Calculated properties

DFT-PBEsol gives Sn3SrBa3Si in Imm2, #44 a volume of 35 Å³/atom.

r²SCAN, of the electrons alone, at long wavelengths predicts that Zn2TeO3Cl2 in P21/c, #14 has a birefringence of 0.045 and a refractive index of 1.815.

a calculation of effective masses (r²SCAN on HSE06's structure, without spin-orbit coupling) predicts that Cd3TeO6 (cadmium orthotellurate) in R3, #146 has a mean hole mass of 3.25 mₑ, a density-of-states mass of the electrons of 0.22 mₑ, an electron mass in the lightest direction of 0.22 mₑ, an electron mass in the heaviest direction of 0.22 mₑ, an electrons' distance to the next band at their edge of 4.28 eV and a density-of-states mass of the holes of 5.50 mₑ.

isotropic Eliashberg theory in PBEsol predicts that SrSn5 in P6/mmm has a superconducting temperature by isotropic Eliashberg theory of 4.3 K.